With r2SCAN+rVV10, we obtain for a (112̄0)-oriented surface of ordered IrSb₁.₅As₁.₅ (R3̄) a γ_surf of 1.45 J m-2.
With r2SCAN, we obtain for sodium platinum silicide (NaPt₈Si₆) (P4/mmm) a ΔE_f of -0.68 eV/atom.
With PBEsol, we obtain for Hf₂SnN MAX phase a ΔE_f of -1.15 eV/atom.
With HSE06, we obtain for ordered In₀.₅Ga₀.₅Te (Cm) a calculated energy gap of 1.64 eV.
Calculations on the (331) surface of MoFeGe (F-43m) (no spin) with r2SCAN yield a γ_surf of 2.75 J m-2.
With r2SCAN, we obtain for potassium zinc indium selenide (KZn₃InSe₅) (P2₁2₁2₁) a ΔE_f of -0.88 eV/atom.
Calculations on Ge₇N₈ (Cm) with r2SCAN+rVV10 yield a ΔE_f of -0.02 eV/atom.
With PBEsol, we obtain for a (134)-oriented surface of magnesium tantalum molybdenum nitride (Mg₂Ta₂Mo₃N₈) (Cmc2₁) (remark: may be polar) a γ_surf of 2.58 J m-2.
Calculations on Cs₂KY₄CuTa₈O₂₈ (C2) with HSE06 yield a calculated E_g^dir of 3.11 eV, a bandgap calculated with spin–orbit coupling (SOC) of 2.97 eV, a density of 6.77 g cm⁻³ and a decomposition energy (negative if stable) of 56 meV atom⁻¹.
Calculations on La₂MgGeO₆ (R3̄) with r2SCAN yield an atomic volume of 11.7 Å3/atom.
Calculations on PbPd₇BrF₁₅ (R3) with r2SCAN0 yield a ΔE_f of -1.66 eV/atom.
Calculations on CaGeO₃ wollastonite with r2SCAN yield a density of 3.69 g cm⁻³, a decomposition energy (negative if stable) of 12 meV atom⁻¹ and an atomisation energy per atom of 5.42 eV/atom. In the lab, it shows a density of 3.75 g/cm³ (wollastonite type).
Calculations on a (001)-oriented surface of copper silicide (Cu₅Si) (C2/m) with r2SCAN yield a work function φ of 4.82 eV.
Calculations on a (041)-oriented surface of intermetallic Pd₃Pb₃Bi₄ (Cmcm) with r2SCAN+rVV10 yield a γ_surf of 0.71 J m-2.
Calculations on IrO₂H (R3̄m) with HSE06 yield a ΔE_f of -0.78 eV/atom.
With RPBE, we obtain for a (001)-oriented surface of strontium ruthenium antimonide (Sr₄Ru₇Sb₈) (C2/m) (slab: large) a RPBE ΔE_ads(*H) of -0.06 eV, an E_ads of CH₃ (RPBE) of 0.76 eV and a RPBE adsorption energy of H relative to that of CH₃ of -0.81 eV.
With PBEsol, we obtain for cesium platinum copper phosphide (CsPtCu₅P₂) (P4/mmm) a calculated energy gap of 0.00 eV.
With r2SCAN, we obtain for a (011)-oriented surface of Hf₂TaO₂N (Amm2) a γ_surf of 2.38 J m-2.
Calculations on Ga3AlP4 (I-42m) with r2SCAN yield a shear modulus of 56 GPa and an E-modulus of 139 GPa.
Calculations on BeGa2N2 (P3m1) with r2SCAN yield a ΔE_f of -0.49 eV/atom.
Calculations on scandium titanium nitride (Sc₃Ti₃N₅) (P2₁/m) with r2SCAN yield a bulk modulus of 205 GPa.
Calculations on strontium cobalt silicide (Sr₅Co₁₆Si₈) (Cmmm) with r2SCAN yield a net magnetic moment μ of 0.64 μ_B/atom.
Calculations on ZnTi3N4 (R3m) with r2SCAN yield an atomic volume of 10.0 Å3/atom.
Calculations on manganese titanium oxide (MnTi₃O₈) (Cmmm) with r2SCAN+U yield a calculated E_g^dir of 1.46 eV.